{"formula": "La₂YRhO₆", "sg": "C2/c", "xc": "r2SCAN", "magnetic moment per atom [μ_B/atom]": 0.0}
{"formula": "Al₂WO₅", "sg": "P2₁/c", "xc": "r2SCAN", "magnetic moment per atom [μ_B/atom]": 0.0}